| Compound | Symmetry | Case | Method | Remark | Result |
|---|---|---|---|---|---|
| β-Si₃N₄(0001) slab capped with 6.0 NH₂/nm² and 6.0 NH/nm² | - | etch step (*N)2(*NH)SnF + H2O(g) → (*N)2SnF(OH)···*NH2 (H2O adding across the Sn-N back bond (to *NH); Sn in place of the reacting Si atom), simulation box with 1.50 nm² in-plane area | HSE06-D3(BJ)//r²SCAN+rVV10 | not checked against measurements | adsorption energy before reaction (negative if bound) -0.41 eV; reaction energy (from the separated reactants to the product) -0.75 eV |
| bare Ir(111) | - | C atom (in C4O4W; bonded to O and W, and to Ir of the surface) of reacted W(CO)6 (split into C4O4W (on Ir) and 2 × CO (on Ir)), coverage 0.98 per nm² | r²SCAN ΔSCF on r²SCAN+rVV10 geometries | its lab check passed, but had no case like this; other products may be lower | core-level C 1s binding energy (from the Fermi level, calibrated to one measured line) 285.42 eV |
| InN | No. 186 | (0001) intrinsic stacking fault with ...ABABCACA... stacking, 3% out-of-plane compression, with work against the resulting constant stress counted in the energy | LDA on r²SCAN geometries | - | step in an electron's potential energy across the fault (going towards the cation face) -0.238 eV |
| adsorbed AlH(CH₃)Br on Al-terminated Al₃Ti(110) | - | - | rev-vdW-DF2 | - | zero-point energy change on adsorption 0.02 eV; net Bader charge on the adsorbate -1.00 e; work function change on adsorption (one adsorbate per 1.4 nm²) 0.23 eV; highest harmonic wavenumber of the adsorbate 3005 cm-1 |
| MnO (100) surface, no adsorbates | - | reaction Mn* + Hacac(g) → Mn(acac)* + H* (on O) at a top Mn atom (originally bonded to 5 O), periodic surface cell, 1.35 nm² in area | ωB97M-V//r²SCAN+rVV10 | not checked against measurements | reaction energy of the ligand's uptake -1.40 eV |
| monoclinic ZrO₂ | No. 14 | K_Zr defect, growth conditions chosen to minimise the dopant's formation energy, chemical potentials of -2.17 eV (K) and -9.04 eV (Zr) referenced to the elements | r²SCAN with HSE06 band edges + a polaron self-interaction correction | not checked against measurements | formation energy with Fermi level at valence band top (charge -2) 8.50 eV |
| KNbO₃ with the perovskite structure | - | (001) film, -3% epitaxial strain, P4mm phase, pseudocubic a ≤ b, monodomain, at constant strain and T = 0 K | r²SCAN+rVV10 with PBEsol's Born charges and ε∞ | this method missed its lab check; the cell is polar, so this may be a frozen ferroelectric's response | permittivity between fields of ±1 MV/cm (normal to the film) 11.7; polarization induced by 1 MV/cm (normal to the film, in the stiffer sense) 0.95 μC/cm²; energy density stored at 1 MV/cm (normal to the film, in the stiffer sense) 0.47 J/cm³ |
| freestanding HfO₂ membrane with (001) faces and 6 cation layers, derived from the tetragonal P42/nmc polymorph | - | indexed with a = 3.6 Å, b = 3.6 Å, c = 5.2 Å, coverage of 2 NH₃ per 25 Å² on each surface | r²SCAN+rVV10 | the same calculation in HSE06 missed its lab check; it may have no barrier to the lower form; sensitive to the arrangement of H; only metastable; the k-mesh can miss a band edge | ionisation energy (from the bulk band edge, mean of both faces) 4.63 eV |